Calculated properties

When Ru5CoSi2Ge (space group Amm2) is calculated with revPBE, the magnetization M is 0.20 μB/atom.